Simulation summary

Ba2Nb2O5N [P4/mmm] was studied in r²SCAN, where its density equals 6.66 g/cm³, its energy above competing phases equals 0 meV/atom, its cohesive energy equals 6.44 eV/atom and its states at Fermi level equals 0.20 per eV per atom.